Calculated properties

crystal & space group & case & theory & remark & result \\
\hline
clean Ta(110) surface & - & Cl atom (bonded to 3 Ta of the surface) of reacted SiMe3Cl (split into C3H9Si (on Ta) and Cl (on Ta)), adsorbed at a surface density of 0.81 × 10¹⁴ per cm² & r2SCAN on r2SCAN+rVV10 geometries & other products may be lower & Bader atomic charge q(Cl) in the electronic ground state -0.75 e; Cl Bader charge (core-hole state, incl. hole charge) -0.18 e; screening electrons gained by the adsorbate with the core hole (Bader count, which overstates charge transfer) 0.47 \\
aminated m-HfO$_{2}$(001) surface with bridging NH$_{2}$ and bridging OH coverages of 3.8 and 3.8 nm⁻², respectively & - & Cl atom (bonded to N of the surface) of reacted Cl2 (split into Cl (on Hf) and Cl (on N)), adsorbed at a surface density of 0.95 × 10¹⁴ per cm² & r2SCAN on r2SCAN+rVV10 geometries & the surface is metastable, as it has a lower form; other products may be lower & Bader atomic charge q(Cl) in the electronic ground state -0.03 e \\
alpha-aluminum(III) oxide & R$\bar{3}$c & Cl$_\text{O}$–Y$_\text{Al}$, charge +1, atom: Cl with 3 Al at 2.14 to 2.24 Å, 1 Y at 2.54 Å and 6 O at 2.69 to 2.76 Å, part of the defect & r²SCAN & - & ground-state q$_{Bader}$(Cl) -0.86 e \\
α-cristobalite SiO$_{2}$(101) surface with 4.9 single silanol groups per nm² & - & Cl atom (in a molecule with no bond to the surface; bonded to Hf; one of 2 alike) of intact adsorbed HfCp2Cl2, adsorbed at a surface density of 0.61 × 10¹⁴ per cm² & r2SCAN on r2SCAN+rVV10 geometries & - & Bader atomic charge q(Cl) in the electronic ground state -0.65 e; Cl Bader charge (core-hole state, incl. hole charge) 0.07 e; screening electrons gained by the adsorbate with the core hole (Bader count, which overstates charge transfer) 0.05; initial-state Cl 2p3/2 CLS range over like atoms (max − min) 0.31 eV \\
O-covered Ir(111) (0.25 ML, fcc sites, 2×2) & - & Cl atom (bonded to 2 Ir of the surface) of reacted SiMe2Cl2 (split into C2H6ClSi (on Ir and O) and Cl (on Ir)), adsorbed at a surface density of 0.98 × 10¹⁴ per cm² & r2SCAN on r2SCAN+rVV10 geometries & other products may be lower & Bader atomic charge q(Cl) in the electronic ground state -0.38 e; Cl Bader charge (core-hole state, incl. hole charge) 0.03 e; screening electrons gained by the adsorbate with the core hole (Bader count, which overstates charge transfer) 0.62 \\
4H-carborundum & P6$_{3}$mc & B$_\text{C}$–Cl$_\text{C}$, 4H polytype, charge +2, on the C site with 4 Si at 1.88 to 1.90 Å and the C site with 4 Si at 1.89 Å, atom: Cl with 4 Si at 2.25 to 2.33 Å, part of the defect & r²SCAN & - & ground-state q$_{Bader}$(Cl) -0.94 e \\
bare Co(0001) & - & Cl atom (bonded to 3 Co of the surface; one of 3 alike) of the adsorbed product of the step MoCl3* → MoCl2* + Cl* (earlier: MoCl5 dissociates at its bond to Cl, then the fragment gives Cl to the face), coverage 1.19 per nm² & r2SCAN on r2SCAN+rVV10 geometries & the product may have lower forms & Bader atomic charge q(Cl) in the electronic ground state -0.54 e; Cl Bader charge (core-hole state, incl. hole charge) -0.04 e; screening electrons gained by the adsorbate with the core hole (Bader count, which overstates charge transfer) 0.61 \\
added chlorine atom in amorphous Mo$_{2}$C & - & in one cell, at the highest saddle of the easiest endless path, with nearby atoms Mo 2.25, Mo 2.30, Mo 2.32, Mo 2.38, C 2.56, Mo 2.72, Mo 2.86 Å away & r²SCAN & a learned potential made the glass & Bader charge on Cl -0.79 e; estimated partial volume per Cl atom 14.0 Å³; displacement of the most displaced host atom (C) 1.83 Å \\
fluorinated β-Ga2O3(010), with 2.9 terminal F and 8.7 bridging F per nm² & - & Cl atom (in Cl3Hf; bonded to Hf, and to Ga of the surface) of reacted HfCl4 (split into Cl3Hf (on F and Ga) and Cl (on Ga)), coverage 0.73 per nm² & r2SCAN on r2SCAN+rVV10 geometries & the surface is metastable, as it has a lower form; other products may be lower & Bader atomic charge q(Cl) in the electronic ground state -0.59 e; Cl Bader charge (core-hole state, incl. hole charge) 0.08 e; screening electrons gained by the adsorbate with the core hole (Bader count, which overstates charge transfer) 0.24 \\
Fe & Im-3m & interstitial Cl, ferromagnetic, most stable site, Cl next to 6 Fe & RPBE & - & Bader charge on Cl -0.85 e; volume of the Cl atom's Bader basin 12.4 Å³; local magnetic moment on Cl 0.00 μ_B; defect-induced change in the total magnetic moment -0.1 μ_B \\
bare β-Si3N4(10-10) & - & Cl atom (in Cl2Si; bonded to Si; one of 2 alike) of reacted SiCl4 (split into Cl2Si (on N) and 2 × Cl (on Si)), coverage 0.76 per nm² & r2SCAN on r2SCAN+rVV10 geometries & other products may be lower & Bader atomic charge q(Cl) in the electronic ground state -0.74 e; Cl Bader charge (core-hole state, incl. hole charge) 0.02 e; screening electrons gained by the adsorbate with the core hole (Bader count, which overstates charge transfer) 0.19 \\
added chlorine atom in amorphous Ti$_{35}$Si$_{22}$N$_{43}$ & - & single supercell, lowest-energy position, d(Ti) = 2.45, 2.55, 2.61, 2.70 Å & r²SCAN & a most stable site has a host atom moved to another place, and a lower one may have been missed; a learned potential made the glass & Bader charge on Cl -0.74 e; estimated partial volume per Cl atom 23.1 Å³; ΔM$_{cell}$ on adding Cl -0.67 μ_B; displacement of the most displaced host atom (N) 4.22 Å \\